Q: What does r2SCAN give for Ca₃Cu₃Zn in C2/m?
A: The Cu–Cu nearest-neighbor distance is 2.43 Å, the minimum Cu–Zn interatomic distance is 2.50 Å and the minimum Ca–Cu interatomic distance is 2.98 Å.

Q: What does r2SCAN give for V₃Mn₅ in Cmmm?
A: The minimum V–Mn interatomic distance is 2.58 Å and the Mn–Mn nearest-neighbor distance is 2.62 Å.

Q: What does r2SCAN give for silicon dicarbodiimide in Pn-3m?
A: The minimum C–N interatomic distance is 1.20 Å and the minimum Si–N interatomic distance is 1.68 Å.

Q: What does r2SCAN+U+rVV10 give for CsNaMnBr4 in P21/m?
A: The minimum Mn–Br interatomic distance is 2.47 Å, the minimum Na–Br interatomic distance is 2.86 Å and the minimum Cs–Br interatomic distance is 3.48 Å.

Q: What does r2SCAN give for Mg6ZnBi in Amm2?
A: The minimum Mg–Zn interatomic distance is 2.85 Å, the Mg–Mg nearest-neighbor distance is 3.03 Å and the minimum Mg–Bi interatomic distance is 3.10 Å.

Q: What does r2SCAN give for Ba2MgZn3Ge4 in P-4m2?
A: The minimum Zn–Ge interatomic distance is 2.57 Å, the minimum Mg–Ge interatomic distance is 2.71 Å and the minimum Ba–Zn interatomic distance is 3.44 Å.

Task: estimate the r2SCAN result for SrPb₂HgF₈ in Pmmm.
Answer: minimum Hg–F interatomic distance 2.41 Å, minimum Sr–F interatomic distance 2.50 Å and minimum Pb–F interatomic distance 2.51 Å

Q: What does r2SCAN give for Hf₃Zr₃CrBi₂ in P-62m?
A: The minimum Hf–Cr interatomic distance is 2.65 Å, the minimum Hf–Bi interatomic distance is 3.05 Å and the minimum Zr–Cr interatomic distance is 3.06 Å.

Task: estimate the r2SCAN result for ScNiAl4 in Cmcm.
Answer: minimum Ni–Al interatomic distance 2.31 Å, Al–Al nearest-neighbor distance 2.60 Å and minimum Sc–Al interatomic distance 2.89 Å

Q: What does r2SCAN give for V₂IrGa in Immm?
A: The minimum Ir–Ga interatomic distance is 2.56 Å and the V–V nearest-neighbor distance is 2.56 Å.

Q: What does r2SCAN give for MgZn₅ in P6/mmm?
A: The Zn–Zn nearest-neighbor distance is 2.56 Å and the minimum Mg–Zn interatomic distance is 2.95 Å.

Task: estimate the r2SCAN+rVV10 result for Cs₂YGaCl₆ in P2₁/c.
Answer: minimum Y–Cl interatomic distance 2.63 Å, minimum Ga–Cl interatomic distance 2.89 Å and minimum Cs–Cl interatomic distance 3.50 Å

Task: estimate the r2SCAN result for TlIrP₂S₇ in C2.
Answer: minimum P–S interatomic distance 2.01 Å, minimum Ir–S interatomic distance 2.39 Å and minimum Tl–S interatomic distance 3.35 Å

Task: estimate the r2SCAN result for Rb₂AmP₄O₁₂ in I-4.
Answer: minimum P–O interatomic distance 1.48 Å, minimum Am–O interatomic distance 2.56 Å and minimum Rb–O interatomic distance 2.88 Å

Q: What does r2SCAN+rVV10 give for RbIn4I5 in I4/m?
A: The minimum In–I interatomic distance is 3.42 Å and the minimum Rb–I interatomic distance is 3.48 Å.

Q: What does r2SCAN+rVV10 give for Sr3La4Te8 in C2/m?
A: The minimum La–Te interatomic distance is 3.21 Å and the minimum Sr–Te interatomic distance is 3.26 Å.

Task: estimate the r2SCAN+U result for AgCoPtO₄ in Imma.
Answer: minimum Co–O interatomic distance 1.92 Å, minimum Pt–O interatomic distance 2.04 Å and minimum Ag–O interatomic distance 2.17 Å

Task: estimate the r2SCAN result for La5RuAg2 in Pbam.
Answer: minimum La–Ru interatomic distance 2.63 Å and minimum La–Ag interatomic distance 3.21 Å

Task: estimate the r2SCAN result for Ag₂Au₈Si in Imm2.
Answer: minimum Au–Si interatomic distance 2.43 Å, Au–Au nearest-neighbor distance 2.83 Å and minimum Ag–Au interatomic distance 2.89 Å

Q: What does r2SCAN give for Sc₂FeRu₅B₂ in P4/mbm?
A: The minimum Ru–B interatomic distance is 2.19 Å, the minimum Fe–Ru interatomic distance is 2.56 Å and the minimum Sc–B interatomic distance is 2.64 Å.

Task: estimate the r2SCAN+rVV10 result for C₂₀H₁₈ in P-1.
Answer: minimum C–H interatomic distance 1.08 Å and C–C nearest-neighbor distance 1.34 Å

Q: What does r2SCAN give for La₈Ir₃PtAu₄ in R-3m?
A: The minimum La–Ir interatomic distance is 2.90 Å, the minimum La–Pt interatomic distance is 2.97 Å and the minimum La–Au interatomic distance is 3.13 Å.

Task: estimate the r2SCAN result for Ba₃Sc₂NbO₉ in P-3m1.
Answer: minimum Nb–O interatomic distance 2.00 Å, minimum Sc–O interatomic distance 2.08 Å and minimum Ba–O interatomic distance 2.91 Å

Task: estimate the r2SCAN+rVV10 result for C₁₂H₂₄Br₈Fe₂N₂₄Zn in P-3.
Answer: minimum C–H interatomic distance 1.08 Å, N–N nearest-neighbor distance 1.29 Å, minimum C–N interatomic distance 1.32 Å, minimum Zn–N interatomic distance 2.15 Å and minimum Fe–Br interatomic distance 2.33 Å